ScInAl2N4 (space group P2/m) was studied in HSE06+BSE, where its 589 nm refractive index with excitonic contributions included equals 2.679.
Within PBEsol, TiRuNi2 (space group P4/mmm) is found to have a bulk modulus of 234 GPa.
Rb2ThSnS4 (space group P2/m) was studied in r²SCAN (remark: doubtful), where its hole effective mass (harmonic mean over directions) equals 0.567 mₑ.
Ca3Al2As4 (space group C2/c) was studied in r²SCAN, where its theoretical E_g equals 1.44 eV.
Within LDA, In3GaO6 (space group R3) (remark: doubtful: it includes the strain energy of another functional's geometry) is found to have a formation energy per atom of -1.99 eV per atom.
Within SG4, GaAl2As3 (space group Immm) is found to have a theoretical E_g of 0.00 eV.
Within LDA, VP4 (space group C2/m) is found to have an average DOS within approximately ±0.2 eV of the Fermi level of 0.335 states/eV per atom, an orientationally averaged unscreened plasma frequency of 3.767 eV and a product of resistivity and electron mean free path, averaged over directions of 17.86 10⁻¹⁶ Ω m².
Within r²SCAN, V5Mo (space group P-3m1) (ε_biax = +1.2% in the (0001) plane) is found to have a frequency of the lowest Γ-point optical mode (negative values denote imaginary frequencies) of 174.3 cm-1.